Computed values

Task: estimate the a dielectric-dependent hybrid+SOC result for the CaHf$_{0.25}$Ti$_{0.75}$O$_3$/SrTiO$_3$ heterojunction, (001) orientation, at the in-plane lattice constant of CaHf$_{0.25}$Ti$_{0.75}$O$_3$ (remark: this method failed a lab check: barrier for electrons).
Answer: CBO (SrTiO$_3$ relative to CaHf$_{0.25}$Ti$_{0.75}$O$_3$) -0.276 eV

Task: estimate the r²SCAN result for crystalline Y on amorphous HfSiO4 with 4.5 O/nm² between them (remark: a learned potential made the glass).
Answer: vacuum work function of the electrode cleaved from the insulator 3.083 eV and unrelaxed work of adhesion 3.666 J/m2

Task: estimate the HSE06+SOC result for Al0.0625Ga0.9375As0.125Sb0.875/AlAs0.3125Sb0.6875 on InP(110).
Answer: CBO (AlAs$_{0.3125}$Sb$_{0.6875}$ relative to Al$_{0.0625}$Ga$_{0.9375}$As$_{0.125}$Sb$_{0.875}$) 0.021 eV, VBO (Al$_{0.0625}$Ga$_{0.9375}$As$_{0.125}$Sb$_{0.875}$ relative to AlAs$_{0.3125}$Sb$_{0.6875}$) 0.629 eV, calculated band gap of Al$_{0.0625}$Ga$_{0.9375}$As$_{0.125}$Sb$_{0.875}$ 0.530 eV and calculated band gap of AlAs$_{0.3125}$Sb$_{0.6875}$ 1.180 eV

Q: What does r2SCAN+rVV10 give for V$_2$AlC(0001)/SrIn$_2$P$_2$(0001)?
A: The shortest interatomic distance across the interface is 2.68 angstrom and the interface dipole potential is 0.48 eV.

Q: What does r2SCAN+rVV10 give for PdSb$_2$(100)/BP(100)?
A: The shortest interatomic distance across the interface is 2.24 angstrom and the interface dipole potential is -0.81 eV.

Q: What does r2SCAN+rVV10 with HSE06 band edges give for In2Se3-up/BiI$_3$ bilayer?
A: The CBO (In$_2$Se$_3$-up relative to BiI$_3$) is -0.711 eV.

Q: What does r²SCAN give for Sb_N at the AlN/GaN(0001) interface (2.85×10¹⁴ cm⁻²)?
A: The segregation energy E$_{seg}$ from the GaN interior is 0.00 eV, the segregation energy E$_{seg}$ from the AlN interior is -2.08 eV and the partitioning energy (bulk AlN minus bulk GaN) is 2.08 eV.

Task: estimate the r²SCAN result for an Al$_3$Ru electrode on amorphous ZrO$_2$ (remark: a learned potential made the glass).
Answer: vacuum work function of the electrode cleaved from the insulator 4.057 eV and unrelaxed work of adhesion 2.256 J/m2